First-principles data

Calculations on WCuAl (P3112) with r²SCAN yield a D(E) averaged from about 0.2 eV below to about 0.2 eV above E_F of 0.549 states/eV per atom. Calculations on Ta₂NbRu (Fm-3m) with HSE06 yield a D(E) averaged from about 0.2 eV below to about 0.2 eV above E_F of 0.581 states/eV per atom and a mean magnitude of the group velocity on the Fermi surface of 5.420 10⁵ m/s. With r²SCAN, we obtain for the rhodium metal(001) surface (17.0 Å film) an average nearest-neighbour interatomic distance of 2.662 Å, a film thickness (nucleus to nucleus) of 15.05 Å and a shortest interatomic contact of 2.631 Å. Calculations on substitutional Mn on the Cu site in stannite-type Cu₂CdGeTe₄ (1 in 8) with r2SCAN+rVV10 (remark: doubtful: it includes the strain energy of another functional's geometry) yield a substitution energy of -0.2 eV.